Simulation summary

Pd2Se (Pnma) was studied in r²SCAN+rVV10, where its formation energy equals -0.19 eV/atom.

Within r²SCAN, the neutral point defect V_Fe in Al5FeY (P4/mmm) is found to have a change of the net moment by a vacancy of 2.09 μB.

BiIIn2Se4 (Pnma) was studied in G₀W₀@r²SCAN (with r²SCAN's spin-orbit coupling added), where its calculated least direct gap by G0W0 with spin-orbit coupling equals 2.03 eV and its calculated excess of the least direct gap over the band gap by G0W0 with spin-orbit coupling equals 0.06 eV.

B5CoLaO10 (P2_1/c) was studied in r²SCAN+U, where its calculated least direct gap equals 3.94 eV.

Within r²SCAN, PtV5 (C2/m) is found to have a net magnetic moment of 0.00 μB/atom.

Within DD-RSH-CAM with spin-orbit coupling, GeHfO4 (I4_1/amd) is found to have a calculated excess of the least direct gap over the band gap by DD-RSH-CAM of 0.00 eV.

Bi2Mg2Te5 (P-3m1) was studied in r²SCAN, where its density-of-states mass of the electrons equals 0.65 mₑ, its density-of-states mass of the holes equals 0.26 mₑ, its mean hole mass in r2SCAN equals 0.29 mₑ, its electrons' least distance to the next band, among the states near their edge equals 0.49 eV, its electron mass in the lightest direction equals 0.22 mₑ and its electron mass in the heaviest direction equals 0.31 mₑ.

Within r²SCAN, the (0001) surface plane of MgSb3Zn3 (R-3) is found to have an adsorption energy of whole H2O in r2SCAN of -0.94 eV.